- Al3As5In5P3 (No. 6), neutral vacant P site (next to 1 Al and 3 In), 32 atoms/cell: r2SCAN+D3(BJ)-ATM (remark: doubtful) total magnetic moment per cell 0.333 μ_B, highest spin moment of any atom 0.037 μ_B
- lead(II,IV) oxide (No. 135), Mn substituting for Pb (3-fold site), on 1 of 12 sublattice sites: vdW-DF-cx (remark: doubtful: it includes the strain energy of another functional's geometry) ΔE_sub -0.64 eV
- orthorhombic platinum silicide (No. 62), Cu substituting for Pt, on 1 of 16 sublattice sites: vdW-DF2 (remark: doubtful: it includes the strain energy of another functional's geometry) ΔE_sub 1.35 eV
- GeO8Pt2Sn (No. 71): HISS mean atomic volume 10.5 Å^3/atom
- LaLuO3 (P3m1), (11-20) surface, 3.7 Å film: PBEsol IP 4.54 eV
- Al2CoS4 (No. 141): LDA (remark: not the ground state) highest spin moment of any atom 2.303 μ_B
- F6GaTi (No. 148), neutral Cu interstitial, 32 atoms/cell: HSE06 density of states within about 0.4 eV of the Fermi energy 0.050 states/eV per atom, spin polarization around the Fermi energy 29.16 %, total magnetic moment per cell 3 μ_B, highest spin moment of any atom 0.786 μ_B
- Cu5Zr (No. 191), neutral vacant Cu site (12-fold site), 36 atoms/cell: PBEsol density of states within about 0.4 eV of the Fermi energy 0.715 states/eV per atom
- CTiV(11-20) (No. 160), 6.0 Å slab: PBEsol density of states within about 0.2 eV of the Fermi energy 0.833 states/eV per atom
- Cs2Au2SnS4 (Fddd), neutral H interstitial, 36-atom cell: r2SCAN+D3(BJ)-ATM total magnetic moment per cell 1 μ_B, highest spin moment of any atom 0.183 μ_B
- Al2InMnS8Zn2 (No. 12): PBEsol net magnetic moment μ 0.28 μB per atom
- MgO8Sn2Zn3 (No. 12): r2SCAN lattice parameter a 10.50 Å, unit cell dimension b 6.232 Å, lattice parameter c 5.997 Å